Computed values

Task: estimate the DFT-HSE06 result for an O atom (bonded to 1 Ga at 1.82 Å, 1 Zn at 1.98 Å and 1 In at 2.08 Å; 1.6 Å from the defect's centre; 3.0 Å into the amorphous InGa3Zn2O8 from the interface) at interstitial H (charge +1; 1.6 Å into the amorphous InGa3Zn2O8 from the interface) in a stack of non-crystalline Al₂O₃ layer over a non-crystalline InGa₃Zn₂O₈ underlayer (remark: one small model of the interface).
Answer: q_O (IAO, ground state) -0.92 e

Task: estimate the r²SCAN on HSE06 geometries result for a N interstitial defect (Nᵢ) in bixbyite In₂O₃ (charge +2, spin 1/2, about C1 symmetry, nucleus: In with 5 O at 2.11 to 2.16 Å, 3.28 Å from the atom with the most spin).
Answer: NQCC of ¹¹⁵In 227 MHz and Voronoi spin population of the atom 0.006 electrons

Q: What does harmonic transition-state theory on optB88-vdW//rev-vdW-DF2 give for the reaction N2H4* → 2 NH2* on Ru(0001) precovered with 1.3 dmpd per nm² (1.59 nm² cell, dmpd: 2,4-dimethylpentadienyl) (remark: the same calculation in rev-vdW-DF2 missed its lab check on clean surfaces' barriers; any barrier to entering the layer is left out)?
A: The log10 of the probability of reaction per impinging gas molecule at 300 °C, provided the layer does not block it is 0.0.

Q: What does r²SCAN+rVV10 give for the etch step (*O)3Si(CH3) + CF3(g) → (*O)3Si(CH2•) + CHF3(g) (CF3• taking H) on α-cristobalite SiO2(101) with 4.9 single silanols per nm² (1.63 nm² cell)?
A: The C-H distance at the transition state (a bond that the reaction forms) is 1.39 Å, the scissile C–H bond length in the transition structure is 1.31 Å and the lower bound on the magnitude of the TS imaginary frequency is 1489 cm⁻¹.